rhombohedral strontium tantalum oxide (Sr3Ta2O8) (No. 166) was studied in DFT-r2SCAN, where its atomic volume equals 16 Å3/atom.
orthorhombic Ga5NP4 (No. 44) was studied in AM05, where its theoretical electronic band gap equals 0.3 eV.
rhombohedral barium magnesium gold silicide (Ba2MgAu6Si) (No. 166) was studied in r²SCAN-L, where its electronic DOS in a window of about ±0.4 eV centered on the Fermi energy equals 0.403 states/eV per atom.
Within r²SCAN+SOC, the (110) surface of HgZnSe2 (I-42d) (10.4 Å film) (remark: doubtful: it includes the strain energy of another functional's geometry) is found to have a surface formation energy of 0.3 J/m².
Within DFT-r2SCAN, the (1 0 1) facet of tetragonal V5Cr4Zn intermetallic (No. 123) (slab thickness = 5.7 Å) is found to have a surface formation energy of 3.1 J/m².
Within DFT-PBEsol, La2FeZnC (P4/mmm) is found to have an electronic DOS in a window of about ±0.4 eV centered on the Fermi energy of 0.703 states/eV per atom, a G_VRH of 43.79 GPa, a Young's modulus (Voigt–Reuss–Hill average) of 113.7 GPa, an elastic tensor component C11 of 184.7 GPa, an elastic tensor component C12 of 34.62 GPa and an elastic tensor component C13 of 32.13 GPa.
Within DFT-PBEsol, the (0 0 1) facet of cubic strontium iridium silicide (SrIrSi) (No. 198) (slab thickness = 6.4 Å) is found to have a surface formation energy of 1.2 J/m².
A neutral V_Cu center (site 1 of 3) in monoclinic CaCu12 intermetallic (No. 12) (Ca-rich environment, 26 atoms per supercell) was studied in BEEF-vdW (remark: doubtful: it includes the strain energy of another functional's geometry), where its formation energy E_f equals 0.6 eV.
cubic titanium rhodium arsenide (TiRhAs) (No. 216) was studied in DD-RSH-CAM, where its theoretical electronic band gap equals 1.6 eV.
Within DFT-PBEsol, the (1 0 1) facet of tetragonal barium cobalt arsenide (BaCo6As4) (No. 139) (slab thickness = 11.2 Å) is found to have an average distance from each atom to its closest neighbor of 2.359 Å, a height difference between the highest and lowest nuclei in the film of 10.81 Å and a shortest nearest-neighbor distance of 2.230 Å.
A neutral N interstitial in Ti3Mo2Al (P4/mmm) (24-atom cell) was studied in DFT-r2SCAN, where its maximum displacement of a host atom from its unrelaxed position equals 0.322 Å.
A neutral V_Zr center in cubic ZrNiCu4 intermetallic (No. 216) (periodic cell with 24 atoms) was studied in DFT-PBEsol, where its electronic DOS in a window of about ±0.4 eV centered on the Fermi energy equals 0.548 states/eV per atom.
tetragonal KHI2 (No. 140) was studied in LAK, where its electron band mass equals 0.72 m0.
The (1 1 0) facet of tetragonal FePt5Zn4 intermetallic (No. 123) (slab thickness = 7.9 Å) was studied in DFT-HSE06, where its electronic DOS in a window of about ±0.2 eV centered on the Fermi energy equals 0.220 states/eV per atom, its degree of spin polarisation around EF equals -4.43 % and its maximum local spin moment equals 3.542 μ_B.
Experiment gives LiI (Fm-3m) an electron affinity of 1.4 eV. The (1 1 0) facet of cubic lithium iodide (No. 225) (slab thickness = 4.2 Å) was studied in r²SCAN+rVV10, where its electron affinity (EA) equals 1.8 eV.
rhombohedral titanium rhodium nitride (Ti2RhN) (No. 166) was studied in MACE-MPA-0 (machine-learned potential), where its lowest ω_opt(Γ) (< 0 if imaginary) equals 83.74 cm^-1.
A Pb_Al center in rhombohedral BaPd2Al intermetallic (No. 166) (on 1 of 8 sublattice sites) was studied in DFT-r2SCAN, where its electronic DOS in a window of about ±0.4 eV centered on the Fermi energy equals 0.466 states/eV per atom.
Within PET-MAD-S 1.6 (machine-learned potential), the (1 0 0) facet of tetragonal IrPd3 intermetallic (No. 139) (slab thickness = 3.9 Å) is found to have a surface formation energy of 1.9 J/m².
A neutral V_O center (site 1 of 2) in rhombohedral ruthenium silver bismuth oxide (RuAgBi2O6) (No. 146) (periodic cell with 30 atoms) was studied in DFT-PBEsol (remark: doubtful: the moment doesn't fit the electron count, so bands are partly filled on this k-mesh), where its electronic DOS in a window of about ±0.4 eV centered on the Fermi energy equals 0.414 states/eV per atom, its degree of spin polarisation around EF equals -14.56 %, its net spin magnetic moment per cell equals 2.039 μ_B and its maximum local spin moment equals 1.103 μ_B.
An O_N center (next to 3 Mo and 3 Zr) in orthorhombic zirconium molybdenum nitride (ZrMoN2) (No. 62) (on 1 of 16 sublattice sites) was studied in HSEsol, where its electronic DOS in a window of about ±0.4 eV centered on the Fermi energy equals 0.178 states/eV per atom.
In3LaY2Ga3 (Amm2) was studied in DFT-HSE06 (remark: doubtful: it includes the strain energy of another functional's geometry), where its formation energy equals -0.6 eV per atom.
The (1 0 0) facet of tetragonal gadolinium ditelluride (No. 129) (slab thickness = 4.4 Å) was studied in HISS (remark: doubtful), where its net magnetic moment μ equals 2.3 μB per atom.
A Pb_Si center in orthorhombic RuPdGeSi (No. 31) (on 1 of 8 sublattice sites) was studied in DFT-r2SCAN, where its a-axis lattice constant equals 3.217 Å, its lattice parameter b equals 5.712 Å, its lattice constant c equals 6.555 Å, its ⟨d⟩ from the doped site to its 8 NNs equals 2.728 Å and its ΔV/V (per-atom volumes) equals 2.967 %.
rhombohedral Sr4Pt2Pd intermetallic (No. 166) was studied in DFT-r2SCAN, where its crystal density equals 7.092 g/cm3, its average distance from each atom to its closest neighbor equals 3.174 Å, its a-axis lattice constant equals 5.194 Å, its lattice constant c equals 25.47 Å and its average distance between Sr and its 5 nearest neighbours equals 3.178 Å.
Within rev-vdW-DF2, a (001)-cut slab of elemental selenium (roughly 11 Å in thickness, outermost Se sites occupied by S) is found to have a workfunction of 5.0 eV.
Within r²SCAN+rVV10, the (0 0 1) facet of monoclinic magnesium manganese fluoride (MgMnF4) (No. 15) (slab thickness = 3.6 Å) is found to have an electron affinity (EA) of 2.7 eV.
Within HSE12s, the (10-10) facet of trigonal BaMnP2Se8 (No. 147) (slab thickness = 10.5 Å) is found to have a theoretical electronic band gap of 0.4 eV.
Within DFT-HSE06, the (1 0 0) facet of tetragonal calcium cobalt nickel germanide (CaCoNiGe2) (No. 119) (slab thickness = 5.9 Å) is found to have an electronic DOS in a window of about ±0.2 eV centered on the Fermi energy of 0.327 states/eV per atom, a degree of spin polarisation around EF of -8.47 % and a maximum local spin moment of 1.784 μ_B.
Within DFT-HSE06, a neutral Si_i center in tetragonal strontium rhodium silicide (SrRh4Si3) (No. 123) (vs. pure elements, 32 atoms/cell) (remark: doubtful: it includes the strain energy of another functional's geometry) is found to have a formation energy E_f of -1.4 eV.
Within SCAN+rVV10, a neutral V_Ge center in orthorhombic Ti3TaGe2Si6 (No. 21) (periodic cell with 24 atoms) is found to have an electronic DOS in a window of about ±0.4 eV centered on the Fermi energy of 0.412 states/eV per atom.
A neutral V_P center (site 8 of 8) in monoclinic tantalum tungsten molybdenum phosphide (Ta3W2Mo3P8) (No. 6) (vs. pure elements, 32 atoms/cell) was studied in DFT-HSE06 (remark: doubtful: it includes the strain energy of another functional's geometry), where its formation energy E_f equals 3.9 eV.
monoclinic Sr2Cu2Zn intermetallic (No. 12) was studied in DFT-PBEsol, where its Debye temperature from elastic constants equals 214.0 K.